Simulation summary

[GGA-PBEsol] tetragonal spinel ZnV2O4, Si(Zn), on 1 of 4 sublattice sites (remark: not the ground state; doubtful): substitution energy E_sub = -1.76 eV
[HSE06+D3(BJ)] Zr2PS2 [No. 166], C(S), on 1 of 14 sublattice sites: substitution energy E_sub = 4.12 eV